Simulation summary

1. O monovacancy near the interface of Al2O3-capped, Ga-terminated GaAs(001), 0.1 Å into the amorphous Al2O3 from interface 1, the upper cation-terminated (001) face of GaAs against Al2O3, total charge 0, reaction: the O vacancy + H2 → 2 H on its cations: HISS (remark: one path at one site in one model; not checked against measurements) energy of the initial state with respect to the neutral site plus free H2 0.50 eV, apparent activation energy relative to the separated neutral site and gas-phase H2 0.72 eV, final-state energy relative to the isolated neutral site and gas-phase H2 -0.85 eV
2. MoBr2 (space group Cmce): rev-vdW-DF2 (remark: not checked against measurements) harmonic ΔG of formation from Mo(s) + Br2(g) at 200 °C and 1 bar Br2 -0.586 eV atom⁻¹, harmonic ΔG of formation from Mo(s) + Br2(g) at 300 °C and 1 bar Br2 -0.531 eV atom⁻¹, harmonic ΔG of formation from Mo(s) + Br2(g) at 400 °C and 1 bar Br2 -0.477 eV atom⁻¹
3. Al (single atom) / free-standing pristine 1L 1H-WS2: r2SCAN+rVV10 (remark: not checked against measurements) trans-sheet penetration energy barrier measured from the as-landed position 4.20 eV
4. the reaction Ti(N(CH3)2)4(g) + 1/2 [AlCl3]2(g) + 3/2 H2(g) → TiAl(s) + 2 HN(CH3)2(g) + 2 CH3NCH2(g) + 3 HCl(g): r2SCAN+rVV10//rev-vdW-DF2 (remark: this method missed its lab check, putting depositions too far uphill) electronic reaction energy ΔEr 7.45 eV, Gibbs reaction energy at 200 °C, all gases at 1 bar each 4.46 eV, Gibbs reaction energy at 300 °C, all gases at 1 bar each 3.87 eV, Gibbs reaction energy at 400 °C, all gases at 1 bar each 3.28 eV
5. the Σ11 (110) twist grain boundary in bcc W: r2SCAN maximum interstitial hole radius (hole center to nearest nucleus) 2.05 Å
6. Ca,Ta-codoped polar orthorhombic ZrO2 (Pca2₁) with 3.12% Ca and 6.25% Ta on the cation sites, fully relaxed, single Zr29Ta2CaO64 SQS: LDA average low-frequency dielectric constant at constant strain 24.7, static relative permittivity εr along the long axis a at constant strain 21.6, static dielectric tensor component ε22 at constant strain 27.2, ε33^S (static, polar axis c) 25.4
7. regular Si-N bond near the interface of nitrided SiO2 on 4H-SiC(11-20), 0.8 Å into the 4H-SiC from interface 1, total charge 0, reaction: among the atoms of Si-N + HF, a step that breaks F-H and forms Si-F and N-H: RPBE (remark: one path at one site in one model; not checked against measurements) energy of the initial state with respect to the neutral site plus free HF 0.58 eV, final-state energy relative to the isolated neutral site and gas-phase HF 1.24 eV
8. Pt(111) (clean surface), reaction HfCl4 → HfCl3* + Cl* at a full inhibitor layer of acetylacetone (enol) (bound by Hacac → C5H7O2* + ½ H2; 2.4 per nm²), slab cell with a surface area of 1.67 nm²: r2SCAN+rVV10 Bader charge of the reacting Pt atom at the transition state 0.09 e, Bader charge of the reacting Hf atom at the transition state 2.51 e, Bader charge of the reacting Cl atom at the transition state -0.53 e
9. a 2-atom Ir cluster on β-Si3N4(0001) with 6.0 Si-H and 6.0 NH per nm², lowest form found, including any reaction with the surface: HSE06+D3(BJ)//r2SCAN+rVV10 (remark: the same calculation in r2SCAN+rVV10 missed its lab check; it reacts with the surface, and a lower structure may well be missing) cluster binding energy per atom vs. separated adatoms on the surface (positive = bound) 0.89 eV, average binding energy per atom of the supported cluster, free-atom reference (positive = bound) 4.87 eV
10. reaction Ni(CH2CHCH2)(Cp)* + H* → Ni(CH2CHCH2)* + CpH* on Ni-terminated δ-Ni2Si(100) (axes b < a < c): RPBE//rev-vdW-DF2 activation barrier from reactants adsorbed at infinite separation 0.66 eV
11. the gas-phase reaction TiCpCl3 → TiCl3 + Cp: r2SCAN+rVV10//PBE0-D3(BJ) (remark: not checked against measurements) ΔHr(T = 298 K) 322.1 kJ mol⁻¹
12. amorphous InGaZnO4 (a-InGaZnO4), Ga atom (with a share of the trapped electrons; neighbours O at 1.83, 1.89 and 1.91 Å; nearest metal In at 2.66 Å; 1.68 Å from the defect) at an O vacancy (charge 0; the missing O was bonded to 1 In, 1 Ga and 1 Zn; nearest metals In at 1.6 Å, Ga at 1.7 Å, Zn at 2.2 Å, Zn at 3.0 Å and Ga at 3.6 Å): r2SCAN (remark: a learned potential made the glass) change in atomic-sphere s occupancy Δns (same atom, with the defect minus without) 0.07
13. gas-phase reaction SiMe3(OtBu) → SiMe3 + OtBu: a collision-limit estimate on r2SCAN-D4//PBE0-D3(BJ) (remark: not checked against measurements) log10 of an upper bound on the high-pressure rate constant in s⁻¹ at 200 °C -30.9, log10 of an upper bound on the high-pressure rate constant in s⁻¹ at 300 °C -22.1, log10 of an upper bound on the high-pressure rate constant in s⁻¹ at 400 °C -15.9
14. amorphous SiO2 with 4.1 OH per nm², reaction O-H* + acetone → O-(acetone·H)*, 1.45 nm² cell: optB88-vdW//r2SCAN+rVV10 (remark: r2SCAN+rVV10 missed its lab check on barriers; one patch of a glass that a learned potential made; the slab has a lower form) activation barrier relative to the adsorbed state 1.49 eV, transition-state energy relative to the separated reactants 0.20 eV
15. acetic acid adsorbed on 4H-SiC(0001), with one H on each top Si atom, intact molecule, surface coverage 1.02 nm^-2: HSE06-D3//r2SCAN+rVV10 (remark: not checked against measurements) E_slab+ads − E_slab − E_ads,free -0.28 eV
16. bare AlN(10-10), band of the umbrella of CH3 bonded to N (mixed with the antisymmetric deformation of CH3 bonded to N; antisymmetric deformation of CH3 bonded to Si; the higher in wavenumber of 2 such; one mode per cell) at the reacting site after the step SiMe3(NMe2) → SiMe3* + NMe2*, A_cell = 0.9 nm²: r2SCAN+rVV10 (remark: the product may have lower forms) harmonic frequency 1450 cm-1
17. clean α-Al2O3(0001) surface, F atom (in F4W; bonded to W; one of 3 alike) of reacted WF6 (split into F4W (on Al and O) and 2 × F (on Al)), adsorbed at an areal density of 0.73/nm²: r2SCAN ΔSCF on r2SCAN+rVV10 geometries (remark: not checked against measurements; other products may be lower; less sure, as electrons probably drifted into a level that the hole pulls down) F 1s core-level shift with respect to W-bound F in gaseous WF6 -2.89 eV, final-state contribution to the F 1s core-level shift relative to F bonded to W in gas-phase WF6 -1.56 eV
18. near-interface dangling-bond defect on a Si atom bonded to three other Si atoms, in HfO2/SiO2 on (001) silicon, 0.6 Å into the Si from interface 4, the lower (001) face of Si against SiO2, total charge 0, reaction: Si-H + H2O → Si-OH + H2: r2SCAN+rVV10 (remark: one path at one site in one model; an end point may not be fully relaxed; the path dips below its start; not checked against measurements) forward barrier height 1.53 eV
19. gaseous B(iPr)Cl2, name: dichloro(isopropyl)borane: CCSD(T)//ωB97X-D3(BJ) (remark: not checked against measurements) AEA 0.16 eV, anion vertical detachment energy 1.20 eV
20. reaction Ru(cymene)(tmm)* → Ru(cyclo[C(CH(CH3)2)CHCHC(CH2)CHCH])(tmm)* + H* on Ru(0001) precovered with 10.1 H per nm², 1.59 nm² cell, cymene: p-cymene, tmm: trimethylenemethane: harmonic transition-state theory on optB88-vdW//rev-vdW-DF2 (remark: the same calculation in rev-vdW-DF2 missed its lab check on clean surfaces' barriers; the search may have missed a lower arrangement of the layer; any barrier to entering the layer is left out; may be too fast, as any rise to the separated fragments isn't counted) log10 γ (reaction probability per gas-phase collision with the surface, no blocking by the layer, 300 °C) 0.0
21. wurtzite AlN with In on 4.17% of the cation sites, stress-free, one quasi-random Al46In2N48 cell, uniform polarization reversal through the layered hexagonal structure: r2SCAN+rVV10 (remark: not checked against measurements) polarization reversal barrier 249.4 meV per formula unit, energy difference between the reversed and initial states at fixed dopant positions 0.0 meV per formula unit, switched charge density along c divided by two (Ps) 133.9 μC/cm2
22. lone Ta atom on a substrate-free h-BN monolayer having a single vacancy at an N site: HSE06+rVV10 on r2SCAN+rVV10 geometries (remark: the same calculation in r2SCAN+rVV10 missed its lab check; a lower state that displaces an atom of the sheet isn't counted) adsorption energy at the most stable site, relative to the isolated atom (positive = bound) 4.97 eV, energy relative to an adatom on the pristine sheet at its deepest site -4.29 eV
23. wurtzite AlN with In on 33.3% of the cation sites, (0001) film at +2% biaxial strain, one quasi-random Al32In16N48 cell: r2SCAN+rVV10 (remark: this method missed its lab check) ε∞ (E ⊥ c) 5.11, optical dielectric constant along the c-axis 5.27
24. amorphous MoO3 with 4.1 OH/nm² (model of the native oxide on Mo), reaction O-[C3H9Si]* + MoO2Cl2 → O-MoOCl2(O[C3H9Si])* at a full inhibitor layer of (dimethylamino)trimethylsilane (bound by SiMe3(NMe2) + H* → SiC3H9* + C2H7N; 2.7 per nm²), less one molecule per cell,, supercell area 1.46 nm², p_gas = 10 Pa: transition-state theory on HSE06-D3(BJ)//r2SCAN+rVV10 (remark: not checked against measurements; from a constrained structure, not a true saddle; one patch of a glass that a learned potential made; the product can fall back, so it assumes a further step that takes 1 s; with estimated vibrations) log10 of the net rate per site in s⁻¹ at 250 °C, for this reaction in the absence of competing ones -16.1, log10 of the net rate per site in s⁻¹ at 400 °C, for this reaction in the absence of competing ones -14.8, log10 of the net rate per site in s⁻¹ at 550 °C, for this reaction in the absence of competing ones -14.7
25. breaking of the silicon-silicon bond in Si(SiH3)2F-SiH3 (a molecular model of silicon) by HF under aqueous conditions, plus 3 explicit H2O, etchant conc. 1 M, proceeding associatively: DLPNO-CCSD(T)/CBS//B3LYP-D4 plus ωB97M-V/SMD solvation (remark: this method missed its lab check; the vibrations don't confirm a saddle) ΔG‡ measured from the separated reactants at 25 °C (TS2: Si–Si scission and H transfer) 105.0 kJ mol⁻¹
26. dissociative (e,2e) reaction of gas-phase SnH2(OH)2 leading to neutral SnH(OH)2 and the H⁺ ion: B2GP-PLYP-D3(BJ)//ωB97X-D3(BJ) (remark: not checked against measurements) thermochemical threshold at 0 K 16.58 eV
27. rhodium–thallium neutral-atom pair in isolation, classical trajectories on the repulsive branch of the lowest potential curve found, at the stated c.m. energy: scalar-relativistic PBE0 (remark: not checked against measurements) diffusion cross-section Q⁽¹⁾ at E = 100 eV 5.63 Å², diffusion cross-section Q⁽¹⁾ at E = 300 eV 3.68 Å², diffusion cross-section Q⁽¹⁾ at E = 1000 eV 2.11 Å², diffusion cross-section Q⁽¹⁾ at E = 3000 eV 1.19 Å²
28. beta-MoSi2 (space group P6222), interstitial Al: r2SCAN with HSE06 band edges (remark: a further charge may be stable; a charge may not be stable; a lower state may be missing; the guest may have taken a host atom's site; this method missed its lab check) q_max (stable charge states) 3 e
29. carbon–platinum neutral-atom pair in isolation, lowest-energy electronic solution found, vs. two non-interacting atoms: scalar-relativistic CCSD(T) (remark: not checked against measurements) pair potential V(r) at r = 0.2 Å 7372.6 eV, pair potential V(r) at r = 0.25 Å 4535.5 eV, pair potential V(r) at r = 0.3 Å 2967.9 eV, pair potential V(r) at r = 0.35 Å 1999.8 eV, pair potential V(r) at r = 0.4 Å 1385.5 eV, pair potential V(r) at r = 0.45 Å 988.3 eV
30. gas-phase reaction SiH3(SiCl3) → SiH2 + SiHCl3: ωB97M-V//PBE0-D3(BJ) 298 K reaction enthalpy 220.5 kJ mol⁻¹, reaction Gibbs free energy at 298 K and 1 bar 176 kJ mol⁻¹, reaction Gibbs free energy at 500 K and 1 bar 145 kJ mol⁻¹, reaction Gibbs free energy at 700 K and 1 bar 115 kJ mol⁻¹
31. surface reaction Si2H6* + Cl* → SiH3SiH2* + HCl* on the Si-terminated (112) surface of tetragonal WSi2: harmonic transition-state theory on r2SCAN+rVV10//rev-vdW-DF2 (remark: the same calculation in rev-vdW-DF2 missed its lab check on barriers; a lower path, on which other bonds change too, may exist) base-10 logarithm of the per-site forward rate constant in s⁻¹ at 200 °C and unit coverages -2.8, base-10 logarithm of the per-site forward rate constant in s⁻¹ at 300 °C and unit coverages -0.2, base-10 logarithm of the per-site forward rate constant in s⁻¹ at 400 °C and unit coverages 1.6, log10 of the reverse rate constant in s⁻¹ at 300 °C, per site at unit coverages 4.7
32. surface reaction CH2CCHC(CH2)OH* → CH2CCHC(CH2)O* + H* on the Si-terminated PtSi(011) surface (axes b < a < c): harmonic transition-state theory on optB88-vdW//rev-vdW-DF2 (remark: the same calculation in rev-vdW-DF2 missed its lab check on barriers; the barrier may be too low, as DFT didn't follow the whole path) log10 of the forward rate constant in s⁻¹ at 200 °C 6.7, log10 of the forward rate constant in s⁻¹ at 300 °C 7.5, log10 of the forward rate constant in s⁻¹ at 400 °C 8.0, log10 of the reverse rate constant in s⁻¹ at 300 °C, per site at unit coverages 0.3, log10 of the reaction probability per incident gas molecule at 300 °C 0.0